Simulation summary

crystal, case, theory, remark, "ICOHP_avg,before of retained Pd–Pd back bonds for surface Pd that ends up bonded to 1 added O [eV]", "mean ICOHP of the intact Pd–Pd back bonds after modification, for surface Pd bonded to 1 added O [eV]"
initially unpassivated palladium (111) surface with oxygen adsorbed to an areal density of 15.3 atoms/nm², 0.79 nm² slab cell, r2SCAN+rVV10, "a rebuilt layer, which a real surface needn't reach; from a provisional projection; its electronic state is in doubt; r2SCAN+rVV10's magnetism here may be an artefact", -0.87, -0.93